First-principles data

When Sc2Sb2SeS (space group P4mm) is calculated with PET-OMAD-S (machine-learned potential), the excess enthalpy over a mechanical mixture of P4/nmm ScSbS and P4/nmm ScSbSe is 9.577 meV/atom.
When Sc4Sb4SeS3 (space group I4mm) is calculated with PET-OMAD-S (machine-learned potential) (remark: doubtful: the cell and its end members may not have kept one structure), the excess enthalpy over a mechanical mixture of P4/nmm ScSbS and P4/nmm ScSbSe is 5.795 meV/atom.